DFT results

Compound & Space group & System & lab value & Method & Computed least direct gap [eV] \\
\hline
seligmannite AsCuPbS₃ & - & - & band gap = 1.33 eV (295 K) & optB86b-vdW & 0.78 \\
rocksalt FRb & Fm-3m, cubic & structure relaxed at the r²SCAN level & band gap = 10.3 eV (rock salt, mostly low-temperature values) & G₀W₀@r²SCAN & 9.97 \\